{"compound": "LiTi₂Ir₃", "space_group": "No. 123", "method": "r²SCAN", "average volume per atom [Å³/atom]": 14.0}
{"compound": "LuTaGe₄", "space_group": "No. 38", "method": "GGA-PBEsol", "remark": "doubtful: it relaxed to a cell whose proportions differ from the given one's by over 8%", "formation energy [eV/atom]": -0.41}